Within r2SCAN, V3WRu2 in P4/mmm is found to have a maximum ρλ over the transport axes of 17.2 ×10⁻¹⁶ Ω m² and a spin polarization of the current of 1 %.
TiIr$_{2}$Pd in P4/mmm was studied in r2SCAN, where its magnitude of e²qQ/h at the Pd site equals 23.3 MHz and its highest Pd NQR frequency equals 6.99 MHz.